GFN1-xTB (tight binding) gives Pb5ZnSeTe5 [P3m1] (remark: without LO-TO splitting) a top zone-centre optical mode of 172 cm-1. rSCAN gives PSO [I4/mmm, #139] a density of states N(E) averaged over approximately EF ± 0.2 eV of 0.112 states/eV per atom. rev-vdW-DF2 predicts that selenium monosulfide (SeS) [P1, #1] (+3% biaxial strain in the (001) plane) (remark: doubtful: it relaxed to a cell whose proportions differ from the given one's by over 8%) has an average electron effective mass of 0.76 m0. GW (G0W0 from HSE06) predicts that Sb4S3Se2Te [P3m1, #156] (+0.75% uniaxial strain along [1-100]) has a calculated bandgap energy of 0.75 eV. BLYP predicts that NiSrBaSbO6 [F-43m, #216] (+2% biaxial strain in the (001) plane, other dimensions held) has a calculated bandgap energy of 0.00 eV. r2SCAN gives vanadium dioxide (VO2) [I41/amd, #141] a density of states N(E) averaged over approximately EF ± 0.2 eV of 0.406 states/eV per atom, a spin polarization near EF of 100 %, a maximum site-projected spin moment of 1.128 μB and a total energy relative to the CaF₂-type structure of -275.2 meV per atom. r2SCAN+rVV10 gives HfSi3C4 [P-43m] (Imm2 order with 50% unlike pairs) an atomic volume of 11.6 Å3/atom. r2SCAN+SOC gives Pt6Ti2B [Fm-3m, #225] a density of states N(E) averaged over approximately EF ± 0.2 eV of 1.069 states/eV per atom, a maximum site-projected spin moment of 0.937 μB and a magnitude of the largest atomic orbital magnetic moment of 0.072 μB.